crystal  system  theory  remark  result
interstitial C near the a-HfO2/a-InGaZn4O7 interface  0.4 Å into amorphous HfO2 from interface 2, bonded to 3 O at charge +4 and to 2 O + 1 Zn at charge +2  HSE06  one site in one model; one charge is only metastable; not converged with the cell's size; its depth differs with its charge; this method missed its lab check  transition level above valence band of amorphous HfO2 (+4/+2) 3.15 eV; transition level below conduction band of amorphous HfO2 (+4/+2) 2.40 eV
a Si dangling bond (backed by three Si) near the interface of Si2N2O on Si(001)  1.0 Å into the Si from interface 2, total charge 0, reaction: Si• + H2O → Si-OH + H  r²SCAN  one path at one site in one model; the bonds that change differ from those named; the released atom ends up bonded, not free; not checked against measurements  reverse barrier 1.24 eV
W substituting for Co at the coincidence interface of Si-terminated CoSi2(111) with N-terminated WC-type TaN(0001)  solute on an Co site 1.5 Å from the interface, one per 0.86 nm², 7:12 cell match, 10.9° rotation, TaN strain -2.2% and -2.2%  r²SCAN  not checked against measurements; an idealized interface, with no sites tried inside the TaN; a lower structure may exist; the clean interface may be only metastable  segregation energy from its most stable form, off the lattice sites beside an empty Co site, in bulk CoSi2 (negative if bound) -1.14 eV
InAlP2(P-4m2):S_P 1.56%, 3.4×10²⁰ cm⁻³  neutral dopants arranged periodically in an ordered alloy, fixed undoped r2SCAN cell, without spin-orbit interaction  LAK on r2SCAN geometries  not checked against measurements  band velocity relative to the undoped band's (corrected for the array's band folding, at the Fermi surface) 0.98; spectral weight kept by the unfolded band (at the Fermi surface) 86 %; share of the band on S (at the Fermi surface) 3.6 %; share of the band on the replaced atom before doping (at the Fermi surface) 0.6 %